{"compound": "reaction IrCl(CO)3* → Ir(CO)3* + Cl* on Si-terminated IrSi(011) (axes b < a < c) precovered with 19.1 Ir per nm²", "system": "1.57 nm² cell", "method": "RPBE//rev-vdW-DF2", "remark": "an adsorbed state may be short-lived; it may split as it lands", "E_a from the adsorbed reactant [eV]": 0.47}
{"compound": "reaction AlCpI2* → AlI2* + (Cp)* on Al/Rh-terminated RhAl(110)", "method": "rev-vdW-DF2", "remark": "this method missed its lab check; an adsorbate's ring lies on the surface, and has nearly left its metal; the barrier may be far too high, as the path may not begin at the reactant's lowest pose; only an estimate, as no saddle converged", "E_a from the adsorbed reactant [eV]": 0.33}
{"compound": "reaction Sc(Me-amd)3* → Sc(CH3NC(CH3)NCH2)(Me-amd)2* + H* on Al/Sc-terminated Al3Sc(111) precovered with 10.3 Sc per nm²", "system": "2.03 nm² cell, Me-amd: N,N'-dimethylacetamidinate", "method": "r²SCAN+rVV10//rev-vdW-DF2", "remark": "the same calculation in rev-vdW-DF2 missed its lab check on clean surfaces' barriers; the surface itself rearranges; the barrier may be too high, as the path starts above the reactants' lowest state", "E_a from the adsorbed reactant [eV]": 0.50}
{"compound": "reaction Rh(MeCp)(chd)* → Rh(chd)* + (MeCp)* on Rh(211) precovered with 7.9 O per nm²", "system": "1.78 nm² cell, chd: 1,3-cyclohexadiene", "method": "rev-vdW-DF2", "remark": "this method missed its lab check on clean surfaces' barriers; the layer rearranges into a higher form than its reference, and a lower one may exist; an adsorbate's ring lies on the surface, and has nearly left its metal", "E_a from the adsorbed reactant [eV]": 0.29}
{"compound": "reaction Zr(N(CH3)2)3(Cp)* → Zr(N(CH3)2)2(Cp)* + N(CH3)2* on Al-terminated D023-ZrAl3(110)", "method": "optB88-vdW//rev-vdW-DF2", "remark": "the same calculation in rev-vdW-DF2 missed its lab check", "E_a from the adsorbed reactant [eV]": 0.19, "E_TS relative to the gas-phase reactant [eV]": -1.54}
{"compound": "reaction PtO(cod)* → Pt(cod)* + O* on Pt(111)", "system": "cod: 1,5-cyclooctadiene", "method": "r²SCAN+rVV10//rev-vdW-DF2", "remark": "the same calculation in rev-vdW-DF2 missed its lab check", "E_a from the adsorbed reactant [eV]": 0.13}
{"compound": "reaction (Cp)* → cyclo[CCHCHCHCH]* + H* on Mo/N-terminated β-Mo2N(001)", "method": "r²SCAN+rVV10//rev-vdW-DF2", "remark": "the same calculation in rev-vdW-DF2 missed its lab check", "E_a from the adsorbed reactant [eV]": 0.64}
{"compound": "reaction CCCHCC* → CCHCC* + C* on Al/Cu-terminated θ-CuAl2(101)", "method": "RPBE//rev-vdW-DF2", "remark": "the saddle has no imaginary mode on a rigid slab; the barrier may be too low, as DFT didn't follow the whole path", "E_a from the adsorbed reactant [eV]": 1.71}